Simulation summary

Within rev-vdW-DF2, the elementary step CHCHCCH2O* + * → CCHCCH2O* + H* on Ru(10-11) (remark: not checked against measurements) is found to have a ΔE of reaction with adsorbates at infinite separation of -0.13 eV.

Within RPBE//rev-vdW-DF2, the elementary step *Ti(NH)F4 → *Ti(HF)NF3 on the N/Ti-terminated (100) surface of TiN (remark: this method puts whole depositions too far uphill) is found to have a ΔE of reaction with adsorbates at infinite separation of 1.61 eV.

The reaction [C2H2N3]* + HfCl4 → Cl* + [C2H2N3]HfCl3 at a full inhibitor layer of 1,2,4-triazole (bound by triazole + OH* → C2H2N3* + H2O; 3.4 per nm²) on amorphous SiO2 with 4.1 OH per nm² (1.45 nm² cell) was studied in HSE06-D3(BJ)//r2SCAN+rVV10 (remark: not checked against measurements; one patch of a glass that a learned potential made; the slab has a lower form), where its reaction energy to the adsorbed products, relative to the separated reactants equals -0.79 eV and its reaction energy from the separated reactants to the separated products equals 0.21 eV.

Within r2SCAN+rVV10, the reaction [C8H17S]* + Mo(CO)6 → [C8H17S]Mo(CO)5* + CO at a full inhibitor layer of 1-octanethiol (bound by OctSH → C8H17S* + ½ H2; 5.9 per nm²) on clean molybdenum (110) surface (1.54 nm² surface unit cell) (remark: not checked against measurements; other bonds change too) is found to have a reaction energy from the separated reactants to the separated products of 2.46 eV.